## intermediate in the aqueous cleavage of the Ti-N bond of Ti(OH)3-NHTi(OH)3 (a cluster model of the oxidised surface of a nitride of Ti) by HF with H3O⁺, 3 further explicit waters, etchant at 1 mol/L, its parts already together, a path on which the metal first binds the new group; at this point: with the bond whole and a new group other than water on the metal
ωB97M-V/SMD//B3LYP-D4 results
Wiberg bond index of the Ti–N bond to the leaving group: 0.56